Calculated properties

the aqueous conversion of [Hf(C4H2O4)(OH)2(H2O)5] (dodecahedral, singlet, ligand bound by 1 carboxyl O) to [Hf(C4H2O4)(OH)2(H2O)3] (capped trigonal prismatic, singlet, ligand bound by 2 carboxyl O), balanced by liquid water; ligand, in any protonation state: maleate
functional: PBE0-D3(BJ)/SMD//B3LYP-D4 with no outer waters
remark: not checked against measurements
standard Gibbs energy change at 25 °C: -19.2 kJ/mol

amorphous SiO$_2$ with 4.1 OH/nm², band of the rock of CH3 bonded to N (mixed with the rock of CH3 bonded to C; the higher in wavenumber of 2 such; 3 modes per cell) at the reacting site before the step O-H* + O-Hf(NEtMe)3* → (O)2Hf(NEtMe)2* + HNEtMe (earlier: Hf(NEtMe)4 binds at O-H and loses NEtMe as HNEtMe), 1.5 nm² per periodic cell
functional: r²SCAN+rVV10
remark: one small patch, and a learned potential made the glass
share of the named motion in the band: 39 %

thermal atomic layer deposition of Mo$_5$Si$_3$ from MoCl$_4$, followed by SiCl$_4$ and then H$_2$, on the Si-terminated Mo$_5$Si$_3$(110) surface, doses: 10 Pa for 2 s then 100 Pa for 10 s then 100 Pa for 10 s, with 5 s purges
functional: a mean-field microkinetic model on optB88-vdW//rev-vdW-DF2 (worse than guessing on published processes)
remark: this model missed its lab check; some by-products' volatility is assumed; self-limited growth, off the film's composition
net Mo growth per cycle (400 °C): 0.70 atoms/nm²
net Si growth per cycle (400 °C): 0.00 atoms/nm²

ferroelectric orthorhombic hafnia, N–N defect pair (N$_\text{O}$–N$_\text{O}$), charge -1, spin 1/2, on the O site with 3 Hf at a mean 2.10 Å and the O site with 4 Hf at a mean 2.18 Å, about C1 symmetry, nucleus: O with 4 Hf at 2.12 to 2.26 Å, 2.8 Å from the atom with the most spin
functional: PBEsol on HSE06 geometries
remark: this charge is never the stable one; the electron may be partly the host's own
isotropic ¹⁷O hyperfine coupling a: -6.91 MHz
axial ¹⁷O hyperfine coupling b (A∥ = a + 2b): -4.73 MHz
quadrupole coupling eQVzz/h of ¹⁷O: -1.11 MHz
net spin on the atom (in its Voronoi cell): 0.030 electrons

amorphous-phase HfF$_4$, reaction Hf(Me2amd)2* + F* + H(Me2amd)(g) → Hf(Me2amd)3* + HF(g) (Me2amd = N,N'-dimethylacetamidinate) at a top Hf atom (originally bonded to 6 F), 1.39 nm² slab cell
functional: HSE06-D3(BJ)//r²SCAN+rVV10
remark: not checked against measurements; a state may be metastable; one site of one small amorphous model
reaction energy of the ligand's uptake: 0.92 eV

cubic nickel disilicide (NiSi$_2$) (Fm$\bar{3}$m), interstitial vanadium
functional: optB86b-vdW on r²SCAN geometries
remark: not checked against measurements
solution energy (against bulk V): -0.53 eV

hexagonal lanthana, F–Ge defect pair (F$_\text{O}$–Ge$_\text{La}$), ground-state configuration in each charge state
functional: DD-r²SCAN
remark: not checked against measurements
lowest principal value of the elastic dipole (positive if it expands the crystal) (charge 0): -0.2 eV
middle principal value of the elastic dipole (positive if it expands the crystal) (charge 0): 0.8 eV
highest principal value of the elastic dipole (positive if it expands the crystal) (charge 0): 5.4 eV

m-zirconium dioxide, N–N defect pair (N$_\text{O}$–N$_\text{O}$), charge +1, spin 1/2, on the O site with 3 Zr at a mean 2.09 Å and the O site with 3 Zr at a mean 2.09 Å, about C1 symmetry, nucleus: Zr with 6 O at 2.09 to 2.27 Å and 1 N at 2.22 Å, 3.03 Å from the atom with the most spin
functional: HSE06 hybrid DFT
remark: the isotropic part is numerically unsure by about 3 MHz; the isotropic part lacks core polarization
principal ⁹¹Zr hyperfine value (smallest in size): -54.4 MHz
principal ⁹¹Zr hyperfine value (middle in size): -54.8 MHz
principal ⁹¹Zr hyperfine value (largest in size): -73.4 MHz

polar orthorhombic (Pca21) Hf0.5Zr0.5O2 with La on 6.25% of the cation sites and Cl on 3.12% of the anion sites, stress-free, one quasi-random Hf15Zr15La2O62Cl2 cell
functional: r²SCAN+rVV10
mean static permittivity (at fixed strain): 23.9
static permittivity along the long axis a (at fixed strain): 21.4
static permittivity along b (at fixed strain): 24.7
static permittivity along the polar axis c (at fixed strain): 25.6

amorphous 2:3:1 indium-gallium-zinc oxide, Zn atom (bonded to 3 O; 3.44 Å from the defect) at an O vacancy with one H 2.5 Å away (charge -1; as H on metal; the missing O was bonded to 2 Ga and 1 Zn; the metals nearest to the vacant site are Ga at 1.4 Å, Zn at 1.6 Å, Ga at 2.9 Å, Ga at 3.4 Å and Zn at 3.4 Å)
functional: r2SCAN meta-GGA
remark: not checked against measurements; a learned potential made the glass; metals trap two of the electrons, and in HSE06 such forms are almost never as stable as charge +1; without the cell's charged background, about 0.2 eV higher per unit of positive charge; with the core hole its sign may differ
initial-state Zn 1s binding-energy shift (relative to its element's mean in the defect-free film): 0.10 eV
initial-state Zn 1s binding-energy shift (relative to the same atom without the defect): -0.01 eV

amorphous 2:1:1 indium-gallium-zinc oxide, O atom (neighbours Ga at 1.82 Å (which has 4 O), In at 2.13 Å (5 O), Zn at 2.21 Å (5 O), In at 2.45 Å (6 O)), no defects, quench #5, broadening = 1 eV, energy calibrated to expt. ZnO peak
functional: LAK with a full core hole on r²SCAN geometries
remark: such values missed their lab check; a learned potential made the glass
onset of the O K-edge absorption (where the cross-section reaches 0.25 Mb): 531.72 eV
centroid of the O K-edge absorption (over 528 to 548 eV): 538.45 eV
peak energy of the O K-edge absorption (1st of 5 peaks): 533.7 eV
peak energy of the O K-edge absorption (2nd of 5 peaks): 535.6 eV
peak energy of the O K-edge absorption (3rd of 5 peaks): 537.7 eV
peak energy of the O K-edge absorption (4th of 5 peaks): 539.1 eV

amorphous 4:1:1 indium-gallium-zinc oxide, O atom (neighbours In at 2.03 Å (which has 5 O), In at 2.12 Å (5 O), In at 2.17 Å (5 O); 2.7 Å from the defect) at an O vacancy (charge 0; the missing O was bonded to 3 In; nearest metals In at 1.7 Å, In at 2.1 Å, In at 2.5 Å, In at 3.1 Å and In at 3.1 Å), spectral broadening 1 eV, measured ZnO peak used as the energy calibration standard
functional: r²SCAN with a full core hole
remark: not checked against measurements; a learned potential made the glass; it may ionize in a larger cell
peak cross-section of the O K-edge absorption (1st of 4 peaks): 0.92 Mb
peak cross-section of the O K-edge absorption (2nd of 4 peaks): 0.72 Mb
peak cross-section of the O K-edge absorption (3rd of 4 peaks): 0.75 Mb
peak cross-section of the O K-edge absorption (4th of 4 peaks): 0.48 Mb

orthorhombic nickel monosilicide (NiSi) (Pnma), Ru randomly substituted for Ni, c = 12.0/100 per lattice site, or 24% relative to Ni sites only
functional: DFT (PBEsol)
remark: a cell changed shape, which a film might not allow
density of states at the Fermi level: 0.30 states/(eV atom)

adsorbate-free RuO$_2$(110), ordered monolayer of the thiol C18H38S (R-SH → RS* + H*, R = octadecyl, H* on a surface anion), 2.55 molecules per square nanometre, with 1 in the computational cell
functional: optB88-vdW on rev-vdW-DF2 geometries
remark: this kind of calculation missed its lab check; r2SCAN+rVV10's magnetism here may be an artefact; such changes were mostly too negative; noisy by about 0.05 eV; without spin, though the layer may be magnetic
change in work function on coating: -0.74 eV

h-boron nitride (P6$_3$/mmc), vacancy on the B sublattice, at the measured lattice, charge 0, spin 1/2, about C2v symmetry, nucleus: B with 3 N at 1.40 to 1.45 Å, 1.4 Å from the atom with the most spin, mean of 2 alike
functional: HSE06 hybrid DFT
remark: may be spin-contaminated
quadrupole coupling eQVzz/h of ¹¹B: 3.50 MHz
field-gradient asymmetry η: 0.17
net spin on the atom (in its Voronoi cell): 0.005 electrons
net s spin on the atom (in its PAW sphere): -0.002 electrons
net p spin on the atom (in its PAW sphere): -0.003 electrons

amorphous InGaZnO$_4$ with 6.9 OH groups/nm², C atom (in C6H15O3Ti; bonded to 3 H and C; one of 4 alike) of the adsorbed product of the step O-Ti(OiPr)3* + H2O → O-Ti(OH)(OiPr)2* + iPrOH (earlier: Ti(OiPr)4 binds at O-H and loses OiPr as iPrOH), θ = 0.86 nm⁻²
functional: r²SCAN ΔSCF on r²SCAN+rVV10 geometries
remark: its lab check passed, but had no case like this; one small patch, and a learned potential made the glass; the surface is metastable, as it has a lower form; the product may have lower forms
core-level C 1s binding energy (from the vacuum level of the adsorbate-free surface, calibrated to one measured line): 289.80 eV